Computed values

Within HSE03, tin substituting for aluminum (15-fold site) in Ir₂Al₈Ge (C2/m) (6.25% Sn doping) is found to have a N(E) within ~0.4 eV of EF of 0.191 states/eV per atom.
Within HSE06, Ta₃Nb₂TiC₆ (P1̄) is found to have a N(E) within ~0.4 eV of EF of 0.280 states/eV per atom.
Within PBEsol, a neutral interstitial hydrogen atom in ordered Hf₀.₇₅Zr₀.₂₅C (P4/mmm) (simulation box of 32 atoms) is found to have a N(E) within ~0.4 eV of EF of 0.151 states/eV per atom.
CuGe₃As₄ (Pmn2₁) was studied in r²SCAN+D3(BJ)-ATM, where its N(E) within ~0.4 eV of EF equals 0.227 states/eV per atom.
Germanium substituting for gallium (12-fold site) in SrCoGa₅ (P4/mmm) (1 of 20 replaced) was studied in PBEsol, where its N(E) within ~0.4 eV of EF equals 0.389 states/eV per atom.
Within BEEF-vdW, phosphorus substituting for selenium in 2H-NbSe₂ (1 of 36 replaced) (remark: doubtful: the cells may differ in a second way, such as a distortion that only some of them made, so their differences needn't come from the stated change) is found to have a N(E) within ~0.4 eV of EF of 0.626 states/eV per atom.
Sc₅Te₈ (C2/m) was studied in HSE06, where its N(E) within ~0.4 eV of EF equals 0.247 states/eV per atom.
Within LDA, Sc4Rh2PtGa (R-3m) is found to have a N(E) within ~0.4 eV of EF of 0.587 states/eV per atom.
Within r²SCAN+rVV10+SOC, gallium substituting for aluminum (next to 8 Al and 4 Nb) in Ti₂NbAl₅ (I4/mmm) (1 of 25 replaced) is found to have a N(E) within ~0.4 eV of EF of 0.544 states/eV per atom.
Within r2SCAN, Zn substituting for Al in LaScAl2 (P4/mmm) (25% Zn) is found to have a N(E) within ~0.4 eV of EF of 0.584 states/eV per atom.
A neutral missing magnesium atom in MgRuO₄ (Pnc2) (simulation box of 24 atoms) was studied in LDA, where its N(E) within ~0.4 eV of EF equals 0.459 states/eV per atom.
Within MS-B86bl, tin substituting for germanium in LaPd₄Ge₂ (P4₂/mnm) (1 of 8 replaced) is found to have a N(E) within ~0.4 eV of EF of 0.542 states/eV per atom.
Within PBEsol, a neutral missing fluorine atom in Rb₂TcF₆ (P3̄m1) (simulation box of 27 atoms) (remark: doubtful: the average over energy may be far from the value at the Fermi level itself, and can even change the other way) is found to have a N(E) within ~0.4 eV of EF of 0.962 states/eV per atom.
Within r2SCAN, MgRh2In (Fm-3m) is found to have a N(E) within ~0.4 eV of EF of 0.331 states/eV per atom.
A neutral interstitial hydrogen atom in Hf₂Ge (P6̄2m) (simulation box of 27 atoms) was studied in r2SCAN, where its N(E) within ~0.4 eV of EF equals 0.379 states/eV per atom.
Within r2SCAN, arsenic substituting for silicon in Ca₄Al₃Si (Pmm2) (1 of 4 replaced) is found to have a N(E) within ~0.4 eV of EF of 0.514 states/eV per atom.